Computed values

3C-silicon carbide in F-43m, substitutional B impurity at the Si site by DD-RSH-CAM (remark: this method missed its lab check) → (0/1-) charge transition level above the VBM 0.55 eV, (0/1-) charge transition level below the CBM 1.90 eV; vs measured: SiC (3C, F-43m): defect level above the valence band 350 meV (for B, acceptor, Si site), defect level above the valence band 0.73 eV (for B, acceptor)